| crystal | symmetry | case | method | remark | mean density of states in a window of roughly ±0.4 eV centred on EF [states/eV per atom] |
|---|---|---|---|---|---|
| GaAlNAs | P3m1, #156 | Si on the Ga site (Si_Ga) (4-fold site), 1 out of 8 | DFT-PBEsol | doubtful | 0.123 |